Computed values

Compound, Case, Theory, Remark, Result
H interstitial close to the Ge(001)/Al2O3 interface, "0.3 Å into the Ge from interface 2, the lower (001) face of Ge against Al2O3, bonded to 1 O at charge +1, bonded to 1 O at charge -1", HSE06, one site in one model; its rebonding leaves an atom further out short of a bond, "total spin magnetisation in charge state 0 1 μB; shortest bond distance from the H atom, to a neighbouring Ge, charge state 0 1.559 Å; IAO charge on the hydrogen atom (q = 0) -0.03 e; largest atomic Hirshfeld spin population, on Ge, charge state 0 0.40 μB"
reaction chd* → cyclo[CH2CHCHCHCHCH]* + H* on Mo(110) precovered with 1.7 PhEt per nm², "1.75 nm² cell, PhEt: ethylbenzene, chd: 1,3-cyclohexadiene", optB88-vdW//rev-vdW-DF2, "the same calculation in rev-vdW-DF2 missed its lab check on clean surfaces' barriers; the layer rearranges into a higher form than its reference, and a lower one may exist; the search may have missed a lower arrangement of the layer", Ea from the adsorbed reactant 0.32 eV
amorphous Zr2Al2O7, "reaction Al-O + H2 → Al-H + H-O of one molecule with one Al-O bond, at one 2.08 Å bond picked as typical, with the attacked Al bonded to 5 O, and the leaving O to 2 Al and 2 Zr at angles of 91°, 94° and 109° to the bond", rev-vdW-DF2 on r²SCAN+rVV10 geometries, not checked against measurements; a learned potential made the glass; the search is unsure in glasses with a metal, energy of the pre-reaction complex relative to the gas-phase molecule and the bare glass 1.16 eV
bare Rh(111) surface, "ordered monolayer of the sulfonic acid C4H10O3S (R-SO3H → RSO3* + ½ H2, R = butyl), 4.02 molecules/nm², 1 per cell", BEEF-vdW on rev-vdW-DF2 geometries, not checked against measurements, grafting energy per molecule from the vapour onto the ungrafted surface (favourable when negative) -0.95 eV; substrate workfunction (WF) before SAM deposition 5.35 eV
amorphous In-Ga-Zn oxide (In:Ga:Zn = 3:1:1), "O atom (bonded to 3 In and 1 Zn at 2.02 to 2.41 Å), defect-free, quenched sample 7", HSE06 on r²SCAN geometries, such values missed their lab check; a learned potential made the glass, oxygen-17 quadrupolar coupling C_Q 2.31 MHz
reaction Ti(N(CH3)2)2Cl2* → Ti(N(CH3)2)2Cl* + Cl* on Si-terminated C54-TiSi2(111) precovered with 17.6 Ti per nm², surface cell area 1.36 nm², RPBE//rev-vdW-DF2, the program warned about an electronic state, "transition-state level on the energy profile, with the gas-phase reactant as zero -2.16 eV; coverage-induced shift of the transition-state energy from its clean-surface value, both relative to the gas phase -3.24 eV"
"indium gallium oxide (amorphous, 2 In per 1 Ga)", "O atom (neighbours Ga at 2.08 Å (which has 5 O), In at 2.17 Å (4 O), In at 2.25 Å (5 O), In at 2.32 Å (6 O); 3.05 Å from the defect) at an O vacancy (charge +2; the missing O was bonded to 3 In; nearest metals In at 2.3 Å, In at 2.6 Å, Ga at 2.9 Å, In at 3.3 Å and Ga at 3.4 Å)", r2SCAN, "not checked against measurements; a learned potential made the glass; without the cell's charged background, about 0.2 eV higher per unit of positive charge; with the core hole its sign may differ", "ΔEB(O 1s, initial state) with respect to the pristine-film O average 0.28 eV; initial-state O 1s core-level shift (CLS) from the same atom's binding energy in the pristine structure 0.40 eV"
a-InGaZnO (In:Ga:Zn = 1:4:1), "H atom (neighbours Ga at 1.62 Å (which has 3 O), Ga at 1.88 Å (4 O); nearest O at 2.54 and 2.65 Å) at an O vacancy holding one H (charge 0; as H on metal; the missing O was bonded to 3 Ga and 1 Zn; nearest metals Ga at 1.7 Å, Ga at 1.9 Å, Ga at 2.5 Å, Zn at 2.7 Å and Ga at 3.6 Å)", r2SCAN, a learned potential made the glass; it may ionize in a larger cell; this form is never the stable one in HSE06, atomic s spin population ρs in the PAW sphere 0.003 electrons